Computed values

When gaseous TeMePh (name: methyl(phenyl)tellurium) is calculated with binary-encounter-Bethe (BEB) theory on Hartree-Fock orbitals with an ωB97M-V threshold (remark: not checked against measurements), the total electron ionization cross section at 8 eV is 0.192 Å², the total electron ionization cross section at 10 eV is 1.08 Å², the total electron ionization cross section at 12 eV is 2.55 Å², the total electron ionization cross section at 15 eV is 4.99 Å², the total electron ionization cross section at 20 eV is 9.31 Å² and the total electron ionization cross section at 30 eV is 15.4 Å².

We ran r²SCAN+rVV10//rev-vdW-DF2 on *CF3CO → *CCF3 + *O over Ir(100) (remark: the same calculation in rev-vdW-DF2 missed its lab check) and found that its E_TS − E_IS, with the adsorbed reactant as initial state is 0.69 eV.

When Sr-doped wurtzite Zn0.67Mg0.33O with Sr on 16.7% of cation sites (fully relaxed, single Zn24Mg16Sr8O48 SQS) is calculated with LDA (remark: not checked against measurements), the k_t^2 is 14.1 %.

When an O atom (neighbours Zn at 1.92 Å (which has 4 O), Zn at 1.99 Å (5 O), Zn at 2.09 Å (5 O), Zn at 2.12 Å (5 O)) in indium zinc oxide (amorphous, 1 In per 5 Zn) (quenched structure 1, no defects, broadening of 1 eV, energy axis shifted so the ZnO peak matches experiment) is calculated with LAK with a full core hole on r²SCAN geometries (remark: such values missed their lab check; a learned potential made the glass), the O K-edge onset energy (σ = 0.25 Mb) is 532.14 eV, the O K-edge absorption centroid position in the 528–548 eV window is 538.33 eV, the O K-edge NEXAFS peak position (1st of 3) is 534.2 eV, the energy position of oxygen K-edge XANES peak 2 of 3 is 536.3 eV and the energy of the 3rd of 3 peaks in the O K-edge XAS spectrum is 543.4 eV.